CuFe2F8 in C2/m
functional: r2SCAN+U
largest atomic moment: 4.04 μB
magnetisation: 0.00 T
lead of parallel spins over the best other order: -4 meV per magnetic atom

Nd3NiPd2Sn3 in P-62m
functional: DFT-PBE
remark: 4f moments left out
net moment: 0.00 μB per atom

sulvanite-type Cu3TaSe4
functional: DFT-HSE06
volume: 23.8 Å³ per atom

CuBe4Al in R-3m
functional: DFT-r2SCAN
energy of formation: -0.09 eV per atom

ErTiGe in P4/nmm
functional: DFT-PBE
density: 7.71 g/cm³
energy above competing phases: -22 meV/atom
states at Fermi level: 0.82 per eV per atom

Sr12Ni2Sn5 in P-6
functional: DFT-r2SCAN
largest atomic moment: 0.17 μB
magnetisation: 0.01 T
size of the spin polarisation at Fermi level: 49 %
lead of parallel spins over the best other order: 2 meV per magnetic atom

Pd3Pb2Se2 in R-3m
functional: DFT-r2SCAN
volume: 21.8 Å³ per atom

LuAlCO in P63mc
functional: DFT-r2SCAN
energy of formation: -1.88 eV per atom

TiMnBe in Imma
functional: DFT-r2SCAN
density: 4.92 g/cm³
cohesive energy: 4.04 eV/atom

CsGeF3 in R3m
functional: DFT-HSE06
calculated band gap: 4.90 eV

FeNb2S6 in P6_3/mcm
functional: r2SCAN+rVV10
calculated band gap: 1.22 eV

ScAgSn in Pnma, spin-restricted
functional: DFT-r2SCAN
shear modulus: 39 GPa
Young's modulus: 102 GPa

Na2AuBi in Cmcm
functional: r2SCAN+rVV10
volume: 26.1 Å³ per atom

MgCuBe in Cmcm
functional: DFT-r2SCAN
bulk modulus: 98 GPa

Cs2TcF7 in P4/nmm
functional: DFT-r2SCAN
density: 3.71 g/cm³
energy above competing phases: 160 meV/atom
cohesive energy: 3.94 eV/atom

TlGeCl3 in P6_3mc, spin-restricted
functional: DFT-r2SCAN
density: 2.65 g/cm³
cohesive energy: 2.97 eV/atom

Tl2Pd3S4 in Fddd
functional: DFT-r2SCAN
volume: 22.6 Å³ per atom

As4O4F12 in C222
functional: r2SCAN+D4
lattice energy: 92.8 kJ/mol

MnWCl5 in C2/m
functional: r2SCAN+U+rVV10
energy of formation: -1.30 eV per atom

NaInI4 in I-4
functional: DFT-PBE
calculated least direct gap: 2.73 eV

SbBO3 in P2_1/c
functional: DFT-r2SCAN
volume: 14.4 Å³ per atom

CaCuBi in P6_3mc
functional: DFT-HSE06
net moment: 0.00 μB per atom

Co3In2S2 in R-3m
functional: DFT-r2SCAN
net moment: 0.00 μB per atom

In(TeO3)Cl in P2_1/c
functional: an optimally tuned hybrid (PBE-based)
tuned share of exact exchange at short range: 22.8 %
spread of the Wannier function that it's tuned on: 1.01 Å²

Cs2NaGaP2 in Ibam
functional: DD-r2SCANH with spin-orbit coupling
calculated band gap: 2.52 eV

trirutile Cr2WO6
functional: r2SCAN+U+rVV10
largest atomic moment: 2.39 μB
magnetisation: 0.00 T
lead of parallel spins over the best other order: -11 meV per magnetic atom
lab value: ordered moment 2.14 μB (for Cr, 4.2 K)

LaTh2PS4 in P2_12_12_1
functional: r2SCAN+rVV10
density: 6.70 g/cm³
cohesive energy: 6.34 eV/atom

Gd2Bi in P63/mmc
functional: DFT-PBE
calculated band gap: 0.00 eV

Sc3In3TeO12 in R3
functional: DFT-r2SCAN
net moment: 0.00 μB per atom

LaZrF7 in P2_1/m
functional: r2SCAN+rVV10
volume: 12.9 Å³ per atom

Au20Te3S7 in P1
functional: HSEsol
calculated least direct gap: 2.69 eV
density: 9.52 g/cm³
energy above competing phases: 45 meV/atom

NaCl3 in Cmcm
functional: DFT-HSE06
calculated least direct gap: 3.92 eV